First-principles data

| formula | symmetry | case | functional | DMFT spectral gap in the paramagnetic state [eV] | largest long-lived local moment along one axis in paramagnetic DMFT [μ_B] | maximum DMFT instantaneous local moment √⟨m_z²⟩ [μ_B] |
|---|---|---|---|---|---|---|
| NiAlS2 | I212121 | double counting: fixed, bands: pbesol, kelvin: 600 | PBEsol+DMFT at 600 K with a fixed double counting, paramagnetic | 1.8 | 0.93 | 1.04 |
| Fe6SiB | P21/m | double counting: fixed, bands: r2scan, kelvin: 600 | r2SCAN+DMFT at 600 K with a fixed double counting, paramagnetic | 0.0 | 1.60 | 2.25 |